{"formula": "Ta3W2Mo3", "sg": "Immm, No. 71", "xc": "DFT-r2SCAN", "width of hyperbolic range [eV]": 0.00, "mean interband ε2 from 800 to 2500 nm": 34}